DFT results

Compound	Case	Functional	Remark	Result
amorphous In-Ga-Zn oxide (In:Ga:Zn = 3:1:1)	Ga atom (bonded to 4 O; 3.34 Å from the defect) at an O vacancy holding one H (charge -1; as H on metal; the missing O was bonded to 3 In; nearest metals In at 1.8 Å, In at 1.9 Å, In at 2.1 Å, Ga at 3.5 Å and In at 3.7 Å)	r2SCAN	such values missed their lab check; a learned potential made the glass; it may ionize in a larger cell; metals trap two of the electrons, and in HSE06 such forms are almost never as stable as charge +1	quadrupole coupling C_Q of ⁷¹Ga 20.1 MHz; field-gradient asymmetry η 0.15
a-Al$_{2}$O$_{3}$ (7.2 OH/nm²)	reaction [C2H5S]* + Mo(CO)6 → [C2H5S]Mo(CO)5* + CO at a full inhibitor layer of ethanethiol (bound by EtSH + OH* → C2H5S* + H2O; 4.5 per nm²), less one molecule per cell,, 1.11 nm² periodic slab, gas held at 10 Pa	transition-state theory on ωB97M-V//r2SCAN+rVV10	not checked against measurements; one patch of a glass that a learned potential made; the slab has a lower form; with estimated vibrations	Arrhenius activation energy of the reaction from the adsorbed state (250 °C) 1.26 eV; log10 of the rate constant of the reaction from the adsorbed state in s⁻¹ (250 °C) 0.5; log10 of the reverse rate constant in s⁻¹ (250 °C) 5.8; log10 of the reaction probability per collision (250 °C) -9.8